{"compound": "tetragonal BrClCsIn", "space_group": "P4mm, tetragonal", "method": "DFT-PBEsol", "remark": "without LO-TO splitting", "top zone-centre optical mode [cm-1]": 133}